An O atom (bonded to 2 In and 1 Ga; 3.77 Å from the defect) at interstitial H (charge -1; as H on metal; nearest metals Zn at 1.6 Å, In at 1.8 Å, Ga at 2.5 Å, Zn at 3.0 Å and In at 3.2 Å) in melt-quenched amorphous InGaZnO4 (quench rate 270 K/ps) was studied in r2SCAN meta-GGA (remark: such values missed their lab check; a learned potential made the glass; usually not the lowest form at this charge), where its ¹⁷O quadrupole coupling constant (C_Q) equals 4.43 MHz and its asymmetry parameter of the nuclear quadrupole interaction equals 0.69.